Within WC, orthorhombic Cd₃HgSe₃S (Amm2, orthorhombic) is found to have a mixing energy relative to Cd₃HgS₄ and Cd₃HgSe₄ in the Amm2 structure of 5.080 meV/atom.